DFT results

bare Re(0001), ordered monolayer of the phosphonic acid C6H7O3P (R-PO(OH)2 → RPO3H* + ½ H2, R = phenyl), 4.36 molecules per nm², 2 per cell
functional: BEEF-vdW on rev-vdW-DF2 geometries
remark: this kind of calculation missed its lab check; such changes were mostly too negative
ΔΦ: -2.55 eV

elementary step Al(CH3)3* → Al(CH3)2* + CH3* over Mo(321) in the presence of 3.6 preadsorbed N(CH3)2 species per nm², 1.11 nm² cell
functional: harmonic transition-state theory on optB88-vdW//rev-vdW-DF2
remark: the same calculation in rev-vdW-DF2 missed its lab check on clean surfaces' barriers; the layer rearranges into a higher form than its reference, and a lower one may exist; may be too fast, as any rise to the separated fragments isn't counted
log10(reaction probability per collision from the gas) at 300 °C, site blocking by the layer ignored: -3.7

amorphous phase of In-Ga-Zn-O with 1:2:1 cation stoichiometry, In atom (neighbours O at 2.08, 2.16, 2.21, 2.25 and 2.33 Å; nearest metal Zn at 2.99 Å; 2.83 Å from the defect) at interstitial H (charge +1; as a hydroxyl; nearest metals Ga at 2.5 Å, Zn at 2.5 Å, Zn at 2.6 Å, In at 2.8 Å and Ga at 3.0 Å)
functional: LAK on r2SCAN geometries
remark: such values missed their lab check, which had only other elements; a learned potential made the glass
¹¹⁵In quadrupolar coupling constant C_Q: -229 MHz
η_Q: 0.19

MgZnSe2 (P-4m2), molybdenum replacing zinc (Mo_Zn), an ordered alloy
functional: DFT-HSE06
PL FWHM (300 K, hole capture, initial charge 0): 0.36 eV

the reaction cyclo[C(CH2CH3)(O)CHCCHCH]* + O* → cyclo[C(CH2CH3)(O)CHCCCH]* + OH* on Ir(100)
functional: rev-vdW-DF2
remark: this method missed its lab check
reaction barrier referenced to the separately adsorbed reactants: 1.17 eV

hexagonal gallium mononitride, lithium–lithium complex (Li_i–Li_Ga), charge +1, spin 1, about Cs symmetry, nucleus: Ga with 4 N at 1.93 to 1.94 Å, 1.94 Å from the atom with the most spin
functional: DFT-HSE06
e²qQ/h for ⁶⁹Ga: 14.1 MHz
quadrupolar asymmetry parameter η_Q: 0.04
spin-up minus spin-down electron count in the atom's Voronoi cell: -0.007 electrons
s contribution to the site's PAW-sphere spin magnetisation: -0.005 electrons
p contribution to the site's PAW-sphere spin magnetisation: -0.012 electrons
d-orbital spin population in the atom's PAW sphere: 0.008 electrons

α-AlF3(01-12) at its sixfold site, reaction Al(tfac)2* + F* + Htfac(g) → Al(tfac)3* + HF(g) (tfac = trifluoroacetylacetonate) at a top Al atom (originally bonded to 6 F), 1.92 nm² cell
functional: HSE06-D3(BJ)//r2SCAN+rVV10
remark: not checked against measurements; a state may be metastable
ΔE of ligand uptake: 1.59 eV

grain-boundary diffusion of Rh along the (10-11)[1-210] symmetric tilt boundary of hcp Ru
functional: DFT-r2SCAN
remark: this method missed its lab check
excess energy of Rh on a substitutional site over the most favorable Rh configuration there: 0.00 eV
energy of the Rh_Ru–V_Ru pair relative to the most stable Rh state there: 1.85 eV